First-principles data

r2SCAN+rVV10 run on RP-type layered perovskite Sr4Ti3O10, (001) film clamped to the lattice of SrRuO3, space group I4/mmm, the ideal Ruddlesden-Popper cell's axes a ≤ b (remark: not checked against measurements; functionals disagree on whether it's polar) finished: ionic polarisation (point-charge model, formal valences) = 0.0 μC/cm2